Crystal & Space group & Method & Remark & ΔE$_{mix}$ vs. R-3m Sb$_{2}$SSe$_{2}$ and R-3m As$_{2}$SSe$_{2}$ [meV atom⁻¹] \\
\hline
SbAsSSe$_{2}$ & Cm & LDA (VWN) & doubtful: it includes the strain energy of another functional's geometry & 17.85 \\